With r2SCAN+rVV10, we obtain for SiMe3(NHSiMe3) adsorbed on bare bixbyite In2O3(111) (molecular adsorption, coverage 0.56 nm⁻²) (remark: at best metastable, as a reacted form is lower in r2SCAN+rVV10) a shortest hydrogen bond (N-H···O, from the adsorbate's H to the acceptor) of 2.08 Å, a largest change in Si-N bond length on adsorption of 0.029 Å, a largest change in N-H bond length on adsorption of 0.016 Å and a largest change in Si-C bond length on adsorption of 0.010 Å.

With r2SCAN+rVV10, we obtain for XeF₂/Ge(100)-(2×1) with OH and H on opposite ends of each dimer and every OH on the same side of the row (molecular adsorption, coverage 0.78 nm⁻²) (remark: at best metastable, as a reacted form is lower in r2SCAN+rVV10) a shortest hydrogen bond (O-H···F, from the surface's H to the acceptor) of 1.88 Å and a largest change in Xe-F bond length on adsorption of 0.045 Å.

Calculations on NO/Si(100)-(2×1) with NH₂ and H on opposite ends of each dimer and every NH₂ on the same side of the row (molecular adsorption, coverage 0.85 nm⁻²) with r2SCAN+rVV10 (remark: at best metastable, as a reacted form is lower in r2SCAN+rVV10) yield a shortest hydrogen bond (N-H···N, from the surface's H to the acceptor) of 2.26 Å and a largest change in N-O bond length on adsorption of 0.008 Å.

With r2SCAN+rVV10, we obtain for pyridine adsorbed on GaN(10-10), with one OH on each top Ga and one H on each top N (molecular adsorption, coverage 1.01 nm⁻²) a shortest hydrogen bond (O-H···N, from the surface's H to the acceptor) of 1.83 Å.